Simulation summary

| crystal | symmetry | system | theory | remark | result |
|---|---|---|---|---|---|
| intermediate of the gas-phase oxidative addition Ru(chd)(CO)2 + HCl → RuH(chd)Cl(CO)2 | - | singlet, with both the old and the new bonds; chd: 1,3-cyclohexadiene | ωB97X-D3(BJ) | - | r(Cl–H) of the scissile bond 1.33 Å; Mayer bond order of the Cl–H bond broken in the reaction 0.80; Ru–Cl distance (bond formed in the reaction) 2.69 Å; Mayer bond order for the ruthenium–chlorine bond established in the course of the reaction 0.33; Ru–H distance (bond formed in the reaction) 2.04 Å; Mayer bond order for the ruthenium–hydrogen bond established in the course of the reaction 0.14 |
| bare CoSi2(111), ending in a Si-Co-Si trilayer | - | Br atom (bonded to Si and Co of the surface) of adsorbed atomic Br, coverage 0.91 per nm² | RPBE ΔSCF on r2SCAN+rVV10 geometries | its lab check passed, but had no case like this | bromine 3d5/2 electron binding energy below the Fermi level after calibration against a single experimental peak 69.05 eV |
| gaseous GePhCl3 | - | name: trichloro(phenyl)germane | ωB97M-V//ωB97X-D3(BJ) | not checked against measurements | vertical IP 9.72 eV; adiabatic ionization potential 9.42 eV; adiabatic electron affinity 1.35 eV; vertical detachment energy of the anion 3.16 eV |
| free pair of neutral silver and bismuth atoms | - | lowest-energy electronic solution found, classical scattering integral over the repulsive part of the pair potential, energy as E_CM | scalar-relativistic ωB97M-V | not checked against measurements | MTCS at 100 eV 5.85 Å²; MTCS at 300 eV 3.87 Å²; MTCS at 1000 eV 2.23 Å²; MTCS at 3000 eV 1.25 Å² |
| F_Mo defect 0.7 Å below the Mo(111) surface | - | F displaced from the lattice site after relaxation | BEEF-vdW on rescaled rev-vdW-DF2 geometries | the same calculation in rev-vdW-DF2 missed its lab check on pure metals | ΔE for host + HF(g) → host with F replacing one Mo + ½ H₂(g) + Mo(s) -0.13 eV; segregation energy E_seg with respect to the same type of site at a depth of 5.2 Å (negative if this site is favoured) -4.05 eV |
| one adsorbed Ag atom on the bare (101̄0) surface of GaN | - | - | transition-state theory on r2SCAN+rVV10 | this method missed its lab check on barriers | rate constant k_hop(25 °C) per path, easiest direction 3.4e+06 s⁻¹; rate constant k_hop(100 °C) per path, easiest direction 5e+07 s⁻¹; rate constant k_hop(250 °C) per path, easiest direction 1.1e+09 s⁻¹; rate constant k_hop(400 °C) per path, easiest direction 6e+09 s⁻¹ |
| clean GaN(101̄0) with its in-plane lattice constants changed by +3.0% | - | neutral Si atom on Ga's site, surface cell area 1.40 nm² | rev-vdW-DF2//r2SCAN+rVV10 | r2SCAN+rVV10 missed its lab check; may include the trapping of the dopant's carrier | segregation energy from the sixth atomic layer to the top atomic layer, negative if favourable 0.17 eV; total-energy difference E_2nd layer − E_6th layer -0.69 eV; E(layer 3) − E(layer 6) 0.13 eV; segregation energy from the sixth to the fourth atomic layer, negative if favourable -0.19 eV |
| *AlH(CH₃)₂F → *AlH(CH₃)F + *CH₃ on the Al-terminated (110) facet of Al₃Ti | - | - | RPBE//rev-vdW-DF2 | - | forward barrier E_a,fwd, referenced to the adsorbed reactant 0.58 eV |
| the reaction NH3* + Cl* → NH2* + HCl* on Si-terminated C49-TiSi2(021) (axes a < c < b) | - | - | r2SCAN+rVV10//rev-vdW-DF2 | the same calculation in rev-vdW-DF2 missed its lab check | activation energy E_a (reference: reactants adsorbed separately) 1.13 eV |
| 2×1-reconstructed clean Ge(001) | - | reaction GeCl2(g) → GeCl2* (addition to dangling bonds; the Ge atom bridges the two sites) at neighbouring atoms of two dimers in one row (bare Ge and bare Ge), surface cell area 2.56 nm² | r2SCAN+rVV10 | not checked against measurements | energy of reaction, from isolated reactants to product -1.61 eV |
| H₂S on OH/H-terminated Si(100)-(2×1), one of each per dimer, with the OH groups all on one side of the dimer row | - | not dissociated, surface concentration 0.85E14 cm-2 | rev-vdW-DF2//r2SCAN+rVV10 | not checked against measurements | E_ads (negative for stable adsorption) -0.42 eV |
| 4H-carborundum | - | boron-oxygen pair (B_C–Oᵢ), 4H polytype, charge +1, Cs symmetry, atom: the defect's O, with 1 B and 2 Si as neighbours | r2SCAN | - | maximum eigenvalue of the atom's 3×3 on-site Hessian block (all other atoms frozen) 41.0 eV/Å²; middle eigenvalue of the on-site force-constant matrix with all other atoms held fixed 23.2 eV/Å²; minimum principal value of the onsite force-constant tensor Φ_ii (all other atoms clamped) 5.48 eV/Å² |
| amorphous SiO2 with 4.1 OH per nm² | - | bis(tert-butylimido)bis(dimethylamido)molybdenum adsorbed on a full inhibitor layer of bis(dimethylamino)dimethylsilane (bound by SiMe2(NMe2)2 + H* → SiC4H12N* + C2H7N; 2.1 per nm²), less one molecule per cell,, 1.45 nm² cell | transition-state theory on optB88-vdW//r2SCAN+rVV10 | not checked against measurements; one patch of a glass that a learned potential made; the reference layer relaxed to a lower form; the slab has a lower form; with estimated vibrations | molecular desorption activation energy from the local Arrhenius slope at 250 °C 1.16 eV; log10[k_des,mol (s⁻¹)] at 150 °C 5.9; log10[k_des,mol (s⁻¹)] at 250 °C 8.6; log10[k_des,mol (s⁻¹)] at 350 °C 10.3 |
| H adatom on free-standing monolayer SnO | - | - | r2SCAN+rVV10 | the carrier is lower when delocalised; an unsure charge correction; such values missed their lab check | transition level ε(-/2-) measured from the VBM 4.15 eV; transition level ε(-/2-) measured down from the CBM -0.74 eV; position of the -1/-2 defect transition level relative to E_vac -1.70 eV |
| CH₃CH₂C(C)(O)CHCHC adsorbate on Rh(211) | - | - | rev-vdW-DF2 | - | closest C(ads)–Rh(surf) contact 1.94 Å; closest O(ads)–Rh(surf) contact 2.08 Å; longest C-C bond length in the adsorbate 1.54 Å; C–O bond length in the adsorbate 1.48 Å |
| 2H-moly disulfide | #194 | nitrogen-hydrogen pair (N_S–Hᵢ), 2H polytype, at the measured lattice, charge 0, atom: Mo with 1 N at 2.09 Å and 5 S at 2.40 to 2.41 Å, 2.1 Å from the defect | HSE06 ΔSCF on r2SCAN geometries | such values missed their lab check, which had only other elements | change in molybdenum 3d binding energy from its perfect-crystal value 0.08 eV |